Task: estimate the CHGNet 0.3.0 (machine-learned potential) result for C₃NTi₄ (R3̄m) (-3% biaxial strain in the (0001) plane).
Answer: energy relative to the unstrained structure 22.90 meV/atom and half-trace of the in-plane stress tensor (compression negative) -12.99 GPa